Calculated properties

B3 ZnO, bromine atom occupying an oxygen lattice site (BrO), 1/16 substitution | LAK (remark: doubtful: it includes the strain energy of another functional's geometry) | ΔE$_{sub}$ 3.3 eV
ScPd$_{2}$In$_{2}$ (P$\bar{3}$m1, #164) | DFT (r2SCAN) | lattice constant a 4.587 Å | c-axis length 5.486 Å